First-principles data

Formula, Symmetry, Functional, Result
Mg4RhPd2Au, R-3m, r2SCAN, field gradient Vzz (Au) 2.35 ×10²¹ V/m²; field gradient's asymmetry (Au) 0.00; quadrupole coupling size (Au) 31.0 MHz; highest NQR line (Au) 15.5 MHz
AcPt3Zn2, P6/mmm, r2SCAN, field gradient Vzz (Pt) -19.8 ×10²¹ V/m²; field gradient's asymmetry (Pt) 0.00
ZrIrB4, Pbam, r2SCAN, field gradient Vzz (Ir) 2.08 ×10²¹ V/m²; field gradient's asymmetry (Ir) 0.45
Ba6AuAs, P-31c, r2SCAN, field gradient Vzz (Au) -1.88 ×10²¹ V/m²; field gradient's asymmetry (Au) 0.00
Nb5Pd4Pt, P4/mmm, r2SCAN, field gradient Vzz (Pt) -9.42 ×10²¹ V/m²; field gradient's asymmetry (Pt) 0.00
Rb3AuTe, P21/m, r²SCAN+rVV10, field gradient Vzz (Au) -24.3 ×10²¹ V/m²; field gradient's asymmetry (Au) 0.83; quadrupole coupling size (Au) 321 MHz; highest NQR line (Au) 178 MHz
HgBr2, Cmc21, r²SCAN+rVV10, field gradient Vzz (Hg) -45.0 ×10²¹ V/m²; field gradient's asymmetry (Hg) 0.03; quadrupole coupling size (Hg) 421 MHz; highest NQR line (Hg) 211 MHz
BaCaAuSi3, Fmmm, r2SCAN, field gradient Vzz (Au) 38.8 ×10²¹ V/m²; field gradient's asymmetry (Au) 0.31; quadrupole coupling size (Au) 514 MHz; highest NQR line (Au) 261 MHz
YMgPt2, P4/mmm, r2SCAN, field gradient Vzz (Pt) -6.57 ×10²¹ V/m²; field gradient's asymmetry (Pt) 0.00
CaNi4Ir, Cmmm, r2SCAN, field gradient Vzz (Ir) -18.1 ×10²¹ V/m²; field gradient's asymmetry (Ir) 0.58
RuIr, Pmma, r2SCAN, field gradient Vzz (Ru) 0.22 ×10²¹ V/m²; field gradient's asymmetry (Ru) 0.97; quadrupole coupling size (Ru) 2.41 MHz; highest NQR line (Ru) 0.640 MHz; field gradient Vzz (Ir) 0.54 ×10²¹ V/m²; field gradient's asymmetry (Ir) 0.38
SrIrCuGa, R3m, r2SCAN, field gradient Vzz (Ir) 22.5 ×10²¹ V/m²; field gradient's asymmetry (Ir) 0.00
DyHg2, P6/mmm, r2SCAN, field gradient Vzz (Hg) 32.9 ×10²¹ V/m²; field gradient's asymmetry (Hg) 0.00; quadrupole coupling size (Hg) 308 MHz; highest NQR line (Hg) 154 MHz
Sr5Au2Sn, I4/mcm, r2SCAN, field gradient Vzz (Au) -11.1 ×10²¹ V/m²; field gradient's asymmetry (Au) 0.60; quadrupole coupling size (Au) 146 MHz; highest NQR line (Au) 77.3 MHz
Hg2PuCl8, P-1, r²SCAN+rVV10, field gradient Vzz (Hg) -35.3 ×10²¹ V/m²; field gradient's asymmetry (Hg) 0.36; quadrupole coupling size (Hg) 330 MHz; highest NQR line (Hg) 169 MHz
C19H16AuClN2, Cc, r²SCAN+rVV10, field gradient Vzz (Au) -63.1 ×10²¹ V/m²; field gradient's asymmetry (Au) 0.08; quadrupole coupling size (Au) 834 MHz; highest NQR line (Au) 418 MHz
BaCa2MgPt, P4/mmm, r2SCAN, field gradient Vzz (Pt) -25.0 ×10²¹ V/m²; field gradient's asymmetry (Pt) 0.00
PdIrBr6, C2/m, r²SCAN+rVV10, field gradient Vzz (Ir) 6.41 ×10²¹ V/m²; field gradient's asymmetry (Ir) 0.98; quadrupole coupling size (Ir) 126 MHz; highest NQR line (Ir) 72.7 MHz
Pd2AuF8, C2/m, r2SCAN, field gradient Vzz (Au) -24.4 ×10²¹ V/m²; field gradient's asymmetry (Au) 0.04; quadrupole coupling size (Au) 323 MHz; highest NQR line (Au) 162 MHz
BaFeIrO6, P312, r²SCAN+U, field gradient Vzz (Ir) -26.6 ×10²¹ V/m²; field gradient's asymmetry (Ir) 0.26; quadrupole coupling size (Ir) 525 MHz; highest NQR line (Ir) 266 MHz
CsAuI6, P-1, r²SCAN+rVV10, field gradient Vzz (Au) 12.6 ×10²¹ V/m²; field gradient's asymmetry (Au) 0.60
RuIr2Te6, C2/m, r2SCAN, field gradient Vzz (Ir) 11.2 ×10²¹ V/m²; field gradient's asymmetry (Ir) 0.67
SrIrPdGe2, P4/nmm, r2SCAN, field gradient Vzz (Ir) -3.47 ×10²¹ V/m²; field gradient's asymmetry (Ir) 0.00
Mn2Pd5Pt2, P-1, r2SCAN, field gradient Vzz (Pt) -3.06 ×10²¹ V/m²; field gradient's asymmetry (Pt) 0.41